Relaxed structures from a DFT study of an SnS-type monolayer of SnSiTe2 (Si and Te above, Sn and Te below)

They can include metastable forms, forms that only their symmetry keeps from distorting, and reference structures, such as a clean host or a free molecule. Many lattices were held, and may come from another functional.

A free-standing sheet (1 Si, 1 Sn and 2 Te atoms), relaxed in r2SCAN+rVV10 with the lattice free:
4
Lattice="4.6867 0 0 0 4.2372 0 0 0 17" pbc="T T F"
Te 0.102 0 7.096
Sn 2.714 2.119 7.074
Si 0.469 0 9.721
Te 2.254 2.119 9.927

A free-standing sheet (1 Si, 1 Sn and 2 Te atoms), relaxed in r2SCAN+rVV10:
4
Lattice="4.6867 0 0 0 4.2372 0 0 0 17" pbc="T T F"
Te 0.213 0 7.056
Sn 2.556 2.119 7.125
Si 0.213 0 9.669
Te 2.556 2.119 9.966

A free-standing sheet (1 Si, 1 Sn and 2 Te atoms), relaxed in r2SCAN+rVV10:
4
Lattice="4.6867 0 0 0 4.2372 0 0 0 17" pbc="T T F"
Te 0.102 0 7.096
Sn 2.714 2.119 7.073
Si 0.469 0 9.721
Te 2.253 2.119 9.925

A free-standing sheet (1 Si, 1 Sn and 2 Te atoms), relaxed in r2SCAN+rVV10:
4
Lattice="4.6867 0 0 0 4.2372 0 0 0 17" pbc="T T F"
Te 1.287 0 6.709
Sn 2.985 2.119 7.994
Si 0.031 0 8.993
Te 1.235 2.119 10.304

A free-standing sheet (1 Si, 1 Sn and 2 Te atoms), relaxed in r2SCAN+rVV10 with the lattice free:
4
Lattice="4.3666 0 0 0 4.3666 0 0 0 17" pbc="T T F"
Te 0.198 0 7.031
Sn 2.382 2.183 7.135
Si 0.198 0 9.661
Te 2.382 2.183 9.988

A free-standing sheet (1 Si, 1 Sn and 2 Te atoms), relaxed in r2SCAN+rVV10 with the lattice free:
4
Lattice="4.4133 0.027 0 0.027 4.4133 0 0 0 17" pbc="T T F"
Sn 2.48 2.281 7.109
Te 0.177 4.364 7.054
Si 0.352 0.153 9.685
Te 2.26 2.061 9.967

A free-standing sheet (1 Si, 1 Sn and 2 Te atoms), relaxed in r2SCAN+rVV10:
4
Lattice="4.6867 0 0 0 4.2372 0 0 0 17" pbc="T T F"
Sn 2.556 2.188 7.112
Te 0.213 4.175 7.068
Si 0.213 0.211 9.682
Te 2.556 1.9 9.954

A free-standing sheet (1 Si, 1 Sn and 2 Te atoms), relaxed in r2SCAN+rVV10 while held at one point of the path of reversal:
4
Lattice="4.6867 0 0 0 4.2372 0 0 0 17" pbc="T T F"
Te 0.164 0 7.09
Sn 2.34 2.119 7.074
Si 0.512 0 9.712
Te 2.523 2.119 9.939

A free-standing sheet (1 Si, 1 Sn and 2 Te atoms), relaxed in r2SCAN+rVV10 while held at one point of the path of reversal:
4
Lattice="4.6867 0 0 0 4.2372 0 0 0 17" pbc="T T F"
Te 0.171 0.047 7.076
Sn 2.517 2.058 7.111
Si 0.364 4.081 9.694
Te 2.487 2.288 9.96

A free-standing sheet (1 Si, 1 Sn and 2 Te atoms), relaxed in r2SCAN+rVV10:
4
Lattice="4.6867 0 0 0 4.2372 0 0 0 17" pbc="T T F"
Te 0.324 0 7.095
Sn 2.399 2.119 7.074
Si 4.644 0 9.72
Te 2.859 2.119 9.926

A free-standing sheet (1 Si, 1 Sn and 2 Te atoms), relaxed in r2SCAN with the lattice free:
4
Lattice="4.8741 0 0 0 4.1945 0 0 0 17" pbc="T T F"
Sn 2.878 2.097 7.09
Te 0.076 0 7.181
Si 0.509 0 9.796
Te 2.297 2.097 9.933

A free-standing sheet (1 Si, 1 Sn and 2 Te atoms), relaxed in r2SCAN:
4
Lattice="4.8741 0 0 0 4.1945 0 0 0 17" pbc="T T F"
Te 0.222 0 7.094
Sn 2.659 2.097 7.168
Si 0.222 0 9.695
Te 2.659 2.097 9.998

A free-standing sheet (1 Si, 1 Sn and 2 Te atoms), relaxed in r2SCAN:
4
Lattice="4.8741 0 0 0 4.1945 0 0 0 17" pbc="T T F"
Sn 2.879 2.097 7.076
Te 0.076 0 7.172
Si 0.509 0 9.786
Te 2.297 2.097 9.92

A free-standing sheet (1 Si, 1 Sn and 2 Te atoms), relaxed in r2SCAN:
4
Lattice="4.8741 0 0 0 4.1945 0 0 0 17" pbc="T T F"
Te 1.358 0 6.726
Sn 3.088 2.097 8.017
Si 0.046 0 8.973
Te 1.268 2.097 10.283

A free-standing sheet (1 Si, 1 Sn and 2 Te atoms), relaxed in r2SCAN with the lattice free:
4
Lattice="4.3854 0 0 0 4.3854 0 0 0 17" pbc="T T F"
Te 0.199 0 7.067
Sn 2.392 2.193 7.17
Si 0.199 0 9.695
Te 2.392 2.193 10.022

A free-standing sheet (1 Si, 1 Sn and 2 Te atoms), relaxed in r2SCAN with the lattice free:
4
Lattice="4.4396 0.032 0 0.032 4.4396 0 0 0 17" pbc="T T F"
Sn 2.506 2.306 7.139
Te 0.18 4.387 7.095
Si 0.36 0.159 9.724
Te 2.265 2.065 9.996

A free-standing sheet (1 Si, 1 Sn and 2 Te atoms), relaxed in r2SCAN:
4
Lattice="4.8741 0 0 0 4.1945 0 0 0 17" pbc="T T F"
Te 0.222 4.134 7.115
Sn 2.659 2.177 7.15
Si 0.222 0.23 9.713
Te 2.659 1.849 9.977

A free-standing sheet (1 Si, 1 Sn and 2 Te atoms), relaxed in r2SCAN while held at one point of the path of reversal:
4
Lattice="4.8741 0 0 0 4.1945 0 0 0 17" pbc="T T F"
Sn 2.237 2.097 7.068
Te 0.172 0 7.266
Si 0.704 0.001 9.882
Te 2.648 2.097 9.952

A free-standing sheet (1 Si, 1 Sn and 2 Te atoms), relaxed in r2SCAN:
4
Lattice="4.8741 0 0 0 4.1945 0 0 0 17" pbc="T T F"
Sn 2.439 2.097 7.078
Te 0.367 0 7.17
Si 4.808 0 9.785
Te 3.021 2.097 9.922

A free-standing sheet (1 Si, 1 Sn and 2 Te atoms), relaxed in r2SCAN while held at one point of the path of reversal:
4
Lattice="4.8741 0 0 0 4.1945 0 0 0 17" pbc="T T F"
Sn 2.972 2.098 7.064
Te 0.221 4.159 7.128
Si 4.815 0.191 9.74
Te 2.626 1.941 9.923

A free-standing sheet (1 Si, 1 Sn and 2 Te atoms), relaxed in PBEsol with the lattice free:
4
Lattice="4.4482 0 0 0 4.2669 0 0 0 17" pbc="T T F"
Te 0.136 0 7.078
Sn 2.493 2.133 7.181
Si 0.407 0 9.713
Te 2.221 2.133 10.029

A free-standing sheet (1 Si, 1 Sn and 2 Te atoms), relaxed in PBEsol:
4
Lattice="4.4482 0 0 0 4.2669 0 0 0 17" pbc="T T F"
Te 0.202 0 7.012
Sn 2.426 2.133 7.149
Si 0.202 0 9.639
Te 2.426 2.133 9.986

A free-standing sheet (1 Si, 1 Sn and 2 Te atoms), relaxed in PBEsol:
4
Lattice="4.4482 0 0 0 4.2669 0 0 0 17" pbc="T T F"
Te 0.136 0 7.025
Sn 2.494 2.133 7.127
Si 0.407 0 9.659
Te 2.22 2.133 9.975

A free-standing sheet (1 Si, 1 Sn and 2 Te atoms), relaxed in PBEsol:
4
Lattice="4.4482 0 0 0 4.2669 0 0 0 17" pbc="T T F"
Te 1.187 0 6.697
Sn 2.865 2.133 7.95
Si 0.012 0 9.037
Te 1.193 2.133 10.316

A free-standing sheet (1 Si, 1 Sn and 2 Te atoms), relaxed in PBEsol with the lattice free:
4
Lattice="4.3155 0 0 0 4.3155 0 0 0 17" pbc="T T F"
Te 0.196 0 7
Sn 2.354 2.158 7.156
Si 0.196 0 9.634
Te 2.354 2.158 9.997

A free-standing sheet (1 Si, 1 Sn and 2 Te atoms), relaxed in PBEsol with the lattice free:
4
Lattice="4.3446 0.0181 0 0.0181 4.3446 0 0 0 17" pbc="T T F"
Te 0.177 4.306 7.016
Sn 2.412 2.215 7.135
Si 0.325 0.129 9.652
Te 2.257 2.06 9.984

A free-standing sheet (1 Si, 1 Sn and 2 Te atoms), relaxed in PBEsol:
4
Lattice="4.4482 0 0 0 4.2669 0 0 0 17" pbc="T T F"
Te 0.202 4.214 7.02
Sn 2.426 2.176 7.136
Si 0.202 0.18 9.651
Te 2.426 1.964 9.98

A free-standing sheet (1 Si, 1 Sn and 2 Te atoms), relaxed in PBEsol while held at one point of the path of reversal:
4
Lattice="4.4482 0 0 0 4.2669 0 0 0 17" pbc="T T F"
Te 0.154 0 7.021
Sn 2.441 2.133 7.134
Si 0.343 0 9.652
Te 2.318 2.133 9.979

A free-standing sheet (1 Si, 1 Sn and 2 Te atoms), relaxed in PBEsol while held at one point of the path of reversal:
4
Lattice="4.4482 0 0 0 4.2669 0 0 0 17" pbc="T T F"
Te 0.158 0.026 7.041
Sn 2.45 2.112 7.155
Si 0.336 4.177 9.673
Te 2.313 2.218 10.001

A free-standing sheet (1 Si, 1 Sn and 2 Te atoms), relaxed in PBEsol:
4
Lattice="4.4482 0 0 0 4.2669 0 0 0 17" pbc="T T F"
Te 0.269 0 7.025
Sn 2.359 2.133 7.127
Si 4.445 0 9.659
Te 2.632 2.133 9.975

A free-standing sheet (1 Si, 1 Sn and 2 Te atoms), relaxed in LDA with the lattice free:
4
Lattice="4.4015 0 0 0 4.2426 0 0 0 17" pbc="T T F"
Te 0.135 0 7.084
Sn 2.466 2.121 7.184
Si 0.394 0 9.711
Te 2.208 2.121 10.02

A free-standing sheet (1 Si, 1 Sn and 2 Te atoms), relaxed in LDA:
4
Lattice="4.4015 0 0 0 4.2426 0 0 0 17" pbc="T T F"
Te 0.2 0 7.021
Sn 2.401 2.121 7.152
Si 0.2 0 9.641
Te 2.401 2.121 9.978

A free-standing sheet (1 Si, 1 Sn and 2 Te atoms), relaxed in LDA:
4
Lattice="4.4015 0 0 0 4.2426 0 0 0 17" pbc="T T F"
Te 0.135 0 7.032
Sn 2.467 2.121 7.133
Si 0.393 0 9.658
Te 2.207 2.121 9.968

A free-standing sheet (1 Si, 1 Sn and 2 Te atoms), relaxed in LDA:
4
Lattice="4.4015 0 0 0 4.2426 0 0 0 17" pbc="T T F"
Te 1.17 0 6.709
Sn 2.839 2.121 7.94
Si 0 0 9.046
Te 1.193 2.121 10.305

A free-standing sheet (1 Si, 1 Sn and 2 Te atoms), relaxed in LDA with the lattice free:
4
Lattice="4.2863 0 0 0 4.2863 0 0 0 17" pbc="T T F"
Te 0.195 0 7.01
Sn 2.338 2.143 7.158
Si 0.195 0 9.636
Te 2.338 2.143 9.987

A free-standing sheet (1 Si, 1 Sn and 2 Te atoms), relaxed in LDA with the lattice free:
4
Lattice="4.3112 0.0151 0 0.0151 4.3112 0 0 0 17" pbc="T T F"
Te 0.172 4.273 7.024
Sn 2.392 2.197 7.139
Si 0.317 0.121 9.652
Te 2.244 2.049 9.975

A free-standing sheet (1 Si, 1 Sn and 2 Te atoms), relaxed in LDA:
4
Lattice="4.4015 0 0 0 4.2426 0 0 0 17" pbc="T T F"
Te 0.2 4.19 7.028
Sn 2.401 2.165 7.139
Si 0.2 0.169 9.652
Te 2.401 1.962 9.972

A free-standing sheet (1 Si, 1 Sn and 2 Te atoms), relaxed in LDA while held at one point of the path of reversal:
4
Lattice="4.4015 0 0 0 4.2426 0 0 0 17" pbc="T T F"
Te 0.153 0 7.028
Sn 2.421 2.121 7.138
Si 0.335 0 9.652
Te 2.293 2.121 9.972

A free-standing sheet (1 Si, 1 Sn and 2 Te atoms), relaxed in LDA while held at one point of the path of reversal:
4
Lattice="4.4015 0 0 0 4.2426 0 0 0 17" pbc="T T F"
Te 0.156 0.024 7.048
Sn 2.428 2.101 7.159
Si 0.329 4.164 9.673
Te 2.288 2.196 9.993

A free-standing sheet (1 Si, 1 Sn and 2 Te atoms), relaxed in LDA:
4
Lattice="4.4015 0 0 0 4.2426 0 0 0 17" pbc="T T F"
Te 0.265 0 7.032
Sn 2.336 2.121 7.132
Si 0.007 0 9.659
Te 2.594 2.121 9.968

A free-standing sheet (3 Si, 3 Sn and 6 Te atoms), loosely relaxed in r2SCAN+rVV10:
12
Lattice="14.0601 0 0 0 4.2372 0 0 0 17" pbc="T T F"
Sn 12.12 2.381 6.045
Te 9.033 0.004 6.115
Te 0.084 0.286 6.108
Sn 6.915 2.059 6.325
Te 4.191 0.014 6.914
Sn 1.748 0.702 8.423
Si 9.584 0.041 8.669
Te 11.336 2.178 8.847
Si 5.321 3.993 9.111
Te 6.999 1.969 9.292
Si 1.437 2.874 9.931
Te 3.717 3.388 10.979

A free-standing sheet (4 Si, 4 Sn and 8 Te atoms), loosely relaxed in r2SCAN+rVV10:
16
Lattice="9.3734 0 0 0 8.4744 0 0 0 17" pbc="T T F"
Sn 7.455 1.856 7.113
Sn 2.667 1.999 7.105
Te 0.186 3.972 7.064
Te 4.885 3.992 7.117
Sn 2.768 6.094 7.113
Sn 7.354 6.236 7.105
Te 0.199 8.229 7.117
Te 4.873 8.209 7.064
Si 4.844 0.046 9.701
Si 5.348 4.036 9.747
Si 0.157 4.283 9.701
Si 0.661 8.273 9.746
Te 2.645 1.695 9.965
Te 6.878 1.84 9.965
Te 7.332 5.932 9.965
Te 2.191 6.077 9.965
